Calculated properties

the gas-phase silylation Ir(acac)(CO)2 + SiH4 → Ir(SiH3)(CO)2 + Hacac (Hacac: acetylacetone (enol), acac: acetylacetonate) was studied in ωB97M-V//ωB97X-D3(BJ) (remark: not checked against measurements), where its singlet TS enthalpy at 298 K with respect to the isolated reactants (step 1 of 2) equals 57.3 kJ mol⁻¹.
the protolytic elimination of HBr from TaBr$_{5}$ + N$_{2}$H$_{4}$ to form Ta(NH$_{2}$NH)Br$_{4}$ in the gas phase was studied in ωB97M-V//ωB97X-D3(BJ) (remark: this method missed its lab check on activation energies), where its singlet TS enthalpy at 298 K with respect to the isolated reactants (step 1 of 2) equals -30.6 kJ mol⁻¹.
Within ωB97M-V//ωB97X-D3(BJ), the protolytic elimination of HF from RhF$_{6}$ + HI to form RhF$_{5}$I in the gas phase (remark: this method missed its lab check on activation energies) is found to have a transition-state enthalpy at 298 K (relative to the separated reactants, quartet path, step 2 of 2) of -165.2 kJ/mol.
the gas-phase reaction of TiI4 with Al(N(CH3)2)3 giving Ti(N(CH3)2)I3 and Al(N(CH3)2)2I by ligand exchange was studied in r²SCAN-D4//ωB97X-D3(BJ) (remark: not checked against measurements; part of the path wasn't followed, so the barrier may be higher), where its singlet TS enthalpy at 298 K with respect to the isolated reactants equals -10.9 kJ mol⁻¹.
Within r²SCAN-D4//ωB97X-D3(BJ), the formation of W(N(CH$_{3}$)$_{2}$)F$_{5}$ and Al(N(CH$_{3}$)$_{2}$)2F from WF$_{6}$ and Al(N(CH$_{3}$)$_{2}$)3 via gas-phase ligand exchange (remark: not checked against measurements) is found to have a singlet TS enthalpy at 298 K with respect to the isolated reactants (step 1 of 2) of -17.5 kJ mol⁻¹.
Within r²SCAN-D4//ωB97X-D3(BJ), the metathesis reaction IrF$_{6}$ + BH$_{3}$ → IrHF$_{5}$ + BH$_{2}$F in the gas phase (remark: not checked against measurements; DFT didn't confirm the whole path; strong spin-orbit coupling is left out) is found to have a transition-state enthalpy at 298 K (relative to the separated reactants, quartet path, step 2 of 2) of -3.0 kJ/mol.
the gas-phase ligand exchange MoHCp(CO)3 + AlH3 → MoH2(CO)3 + AlH2Cp was studied in r²SCAN-D4//ωB97X-D3(BJ) (remark: not checked against measurements), where its singlet TS enthalpy at 298 K with respect to the isolated reactants (step 1 of 2) equals 58.6 kJ mol⁻¹.
Within r²SCAN-D4//ωB97X-D3(BJ), the gas-phase protolysis MoO2Br2 + N2H4 → MoO2(NH2NH)Br + HBr (remark: the same calculation in ωB97M-V missed its lab check on activation energies) is found to have a singlet TS enthalpy at 298 K with respect to the isolated reactants (step 1 of 2) of -4.8 kJ mol⁻¹.
Within r²SCAN-D4//ωB97X-D3(BJ), the metathesis reaction Rh(CH$_{2}$CHCH$_{2}$)$_{3}$ + Al(C$_{2}$H$_{5}$)$_{3}$ → Rh(CH$_{2}$CHCH$_{2}$)$_{2}$(C$_{2}$H$_{5}$) + Al(CH$_{2}$CHCH$_{2}$)(C$_{2}$H$_{5}$)$_{2}$ in the gas phase (remark: not checked against measurements; DFT didn't confirm the whole path; part of the path wasn't followed, so the barrier may be higher) is found to have a singlet TS enthalpy at 298 K with respect to the isolated reactants (step 1 of 2) of 6.5 kJ mol⁻¹.
Within ωB97M-V//ωB97X-D3(BJ), the gas-phase oxidative addition IrCl3 + H2 → IrH2Cl3 (remark: this method missed its lab check on activation energies; DFT didn't confirm the whole path; strong spin-orbit coupling is left out) is found to have a singlet TS enthalpy at 298 K with respect to the isolated reactants (step 2 of 2) of -29.2 kJ mol⁻¹.
the gas-phase ligand exchange HfF4 + SiH2Cl2 → HfHF3 + SiHCl2F was studied in PW6B95-D3(BJ)//ωB97X-D3(BJ) (remark: not checked against measurements), where its singlet TS enthalpy at 298 K with respect to the isolated reactants (step 1 of 2) equals 57.6 kJ mol⁻¹.
Within ωB97M-V//ωB97X-D3(BJ), the gas-phase addition of HCHO to MoO$_{2}$Br$_{2}$ to form Mo(HCOO)(OH)Br$_{2}$ (remark: not checked against measurements) is found to have a relative enthalpy of the triplet transition state for step 2 of 2 at 298 K (separated reactants = 0) of 234.7 kJ mol⁻¹.
Within ωB97M-V//ωB97X-D3(BJ), the gas-phase silylation WH2Cp2 + SiH4 → WH2(SiH3)Cp + CpH (remark: not checked against measurements; strong spin-orbit coupling is left out) is found to have a singlet TS enthalpy at 298 K with respect to the isolated reactants (step 1 of 2) of 184.8 kJ mol⁻¹.
the gas-phase reaction Si(CH3)3(NHSi(CH3)3) + Si(NH2)4 → Si(CH3)3(NH2) + Si(CH3)3(NHSi(NH2)3) (second reactant: a molecular model of an amino group; surface modeled: silicon nitride) was studied in PBE0-D3(BJ)//ωB97X-D3(BJ) (remark: not checked against measurements; part of the path wasn't followed, so the barrier may be higher), where its singlet TS enthalpy at 298 K with respect to the isolated reactants equals 113.8 kJ mol⁻¹.
Within CCSD(T)//ωB97X-D3(BJ), the homogeneous gas reaction in which Pt(CH$_{3}$)$_{2}$(CO) oxidatively adds H$_{2}$ to afford PtH$_{2}$(CH$_{3}$)$_{2}$(CO) (remark: the same calculation in ωB97M-V missed its lab check on activation energies; strong spin-orbit coupling is left out; its basis overbinds saddles with such heavy atoms, so the barrier is probably too low) is found to have a relative enthalpy of the triplet transition state for step 2 of 2 at 298 K (separated reactants = 0) of 200.9 kJ mol⁻¹.
Within r²SCAN-D4//ωB97X-D3(BJ), Mo(CO)5 + SiH4 → MoH(SiH3)(CO)5 (gas phase, oxidative addition) (remark: the same calculation in ωB97M-V missed its lab check on activation energies; a far lower saddle may exist) is found to have a singlet TS enthalpy at 298 K with respect to the isolated reactants (step 2 of 2) of 28.0 kJ mol⁻¹.
Within CCSD(T)//ωB97X-D3(BJ), the metathesis reaction BCl$_{3}$ + AlH(CH$_{3}$)$_{2}$ → BHCl$_{2}$ + Al(CH$_{3}$)$_{2}$Cl in the gas phase (remark: not checked against measurements) is found to have a singlet TS enthalpy at 298 K with respect to the isolated reactants (step 2 of 2) of -109.0 kJ mol⁻¹.
the gas-phase reaction Hf(MeCp)2(CH3)2 + HOSiH2OSiH2OH → Hf(OSiH2OSiH2OH)(MeCp)(CH3)2 + MeCpH (path: direct proton transfer from the second OH; second reactant: a molecular model of a pair of neighbouring silanols; surface modeled: silica; MeCpH: 1-methylcyclopentadiene) was studied in ωB97M-V//ωB97X-D3(BJ) (remark: not checked against measurements; part of the path wasn't followed, so the barrier may be higher), where its singlet TS enthalpy at 298 K with respect to the isolated reactants (step 2 of 2) equals 37.1 kJ mol⁻¹.
Within ωB97M-V//ωB97X-D3(BJ), the gas-phase reaction MoO2Br2 + SiH3OSiOSiH3 → MoO2(SiBr(OSiH3)2)Br (second reactant: a molecular model of a twofold Si, which is a silylene; surface modeled: silica) (remark: not checked against measurements) is found to have a singlet TS enthalpy at 298 K with respect to the isolated reactants (step 2 of 2) of -113.6 kJ mol⁻¹.
the metathesis reaction Rh(CH$_{2}$CHCH$_{2}$)$_{3}$ + AlI$_{3}$ → Rh(CH$_{2}$CHCH$_{2}$)$_{2}$I + Al(CH$_{2}$CHCH$_{2}$)I$_{2}$ in the gas phase was studied in r²SCAN-D4//ωB97X-D3(BJ) (remark: not checked against measurements), where its singlet TS enthalpy at 298 K with respect to the isolated reactants (step 1 of 2) equals -31.6 kJ mol⁻¹.
the gas-phase oxidative addition MoCp2 + SiH4 → MoH(SiH3)Cp2 was studied in PBE0-D3(BJ)//ωB97X-D3(BJ) (remark: the same calculation in ωB97M-V missed its lab check on activation energies; part of the path wasn't followed, so the barrier may be higher), where its transition-state enthalpy at 298 K (relative to the separated reactants, triplet path) equals 29.5 kJ/mol.
the gas-phase ligand exchange Ti(N(CH3)2)3Cp + BH3 → TiH(N(CH3)2)2Cp + BH2N(CH3)2 was studied in PW6B95-D3(BJ)//ωB97X-D3(BJ) (remark: not checked against measurements), where its singlet TS enthalpy at 298 K with respect to the isolated reactants (step 2 of 2) equals -105.2 kJ mol⁻¹.
Within r²SCAN-D4//ωB97X-D3(BJ), the gas-phase ligand exchange TiBr4 + Al(CH3)3 → Ti(CH3)Br3 + Al(CH3)2Br (remark: not checked against measurements) is found to have a singlet TS enthalpy at 298 K with respect to the isolated reactants (step 1 of 2) of -8.8 kJ mol⁻¹.
Within PW6B95-D3(BJ)//ωB97X-D3(BJ), the gas-phase addition of HCHO to MoO$_{2}$F$_{2}$ to form Mo(HCOO)(OH)F$_{2}$ (remark: not checked against measurements) is found to have a singlet TS enthalpy at 298 K with respect to the isolated reactants (step 1 of 2) of 41.3 kJ mol⁻¹.